DFT results

Crystal, Space group, System, Functional, Result
Pt3Ag2, P-3m1, -, AM05, density of states within about 0.2 eV of the Fermi energy 0.850 states/eV per atom
Pb3CdSeTe3, Amm2, -, DFT (LDA), bulk modulus 34 GPa
MgCd2F6, P-31m, -, rMS-RPBEl, calculated bandgap 3.97 eV
L12 Mn3Ge, Pm-3m, +2% biaxial strain in the (001) plane, DFT-r2SCAN, crystal density 7.126 g/cm3; mean nearest-neighbour distance 2.679 Å; shortest bond length from Ge to its first coordination sphere 2.679 Å; first-shell Ge bond distance (max.) 2.729 Å; lattice strain Δd/d_0 of the (001) planes -1.747 %